DFT results

Q: What does RPBE+D3 give for Si_Sb (next to 1 Ga and 3 In) in InGa2Sb3 (P3m1) (16.7% Si-doped)?
A: The calculated ε(lowest unoccupied) − ε(highest occupied) is 0.000 eV.

Q: What does PBEsol give for neutral V_Ge (site 2 of 4) in Ge4Si (C2/m) (30 atoms per supercell)?
A: The calculated ε(lowest unoccupied) − ε(highest occupied) is 0.000 eV.

Q: What does GFN1-xTB (tight binding) give for B substituting for Si (site 1 of 3) in Ge5Si3 (R3m) (1 in 12)?
A: The calculated ε(lowest unoccupied) − ε(highest occupied) is 0.000 eV.

Task: estimate the PBE+D3(BJ) result for a neutral S-on-Se antisite (site 1 of 4) in Hf3TiS4Se4 (P3m1) (48-atom cell).
Answer: calculated ε(lowest unoccupied) − ε(highest occupied) 0.139 eV

Task: estimate the PBE+D3(BJ) result for Cd_Ga (next to 1 Ga and 3 Se) in In2Ga2SSe3 (P3m1) (25% Cd-doped).
Answer: calculated ε(lowest unoccupied) − ε(highest occupied) 0.000 eV

Q: What does r2SCAN+D3(BJ) give for Bi_Sn (site 2 of 2) in Sn2GeSiO8 (Imm2) (16.7% Bi-doped)?
A: The calculated ε(lowest unoccupied) − ε(highest occupied) is 0.000 eV.

Q: What does HSE06@PBE give for neutral V_Br in KNaBr2F8 (I422) (24 atoms per supercell)?
A: The calculated ε(lowest unoccupied) − ε(highest occupied) is 2.546 eV, the net spin magnetisation per cell is 1 Bohr magnetons and the maximum spin magnetic moment on a single atom is 0.364 Bohr magnetons.

Task: estimate the PBE0 result for a neutral Si vacancy (next to 4 Si) in GeSi3 (P2/m) (32-atom cell) (remark: doubtful: the step to a band edge, which was taken from another method's bands, may not hold here).
Answer: calculated ε(lowest unoccupied) − ε(highest occupied) 0.000 eV

Q: What does PBEsol give for Zn substituting for Ga (site 5 of 5) in Ga5As4Sb (Cm) (1 in 15) (remark: doubtful)?
A: The calculated ε(lowest unoccupied) − ε(highest occupied) is 0.000 eV.

Task: estimate the HSE06@PBE result for N_O in α-cristobalite GeO2 (1 in every 16 substituted).
Answer: calculated ε(lowest unoccupied) − ε(highest occupied) 3.193 eV, net spin magnetisation per cell 1 Bohr magnetons and maximum spin magnetic moment on a single atom 0.308 Bohr magnetons

Q: What does HSE06 give for Tl2Ga2Se3Te (P3m1)?
A: The calculated ε(lowest unoccupied) − ε(highest occupied) is 0.181 eV.

Task: estimate the PBEsol0 result for neutral V_S in Mo2STe3 (P3m1) (24 atoms per supercell) (remark: doubtful: the step to a band edge, which was taken from another method's bands, may not hold here).
Answer: calculated ε(lowest unoccupied) − ε(highest occupied) 0.000 eV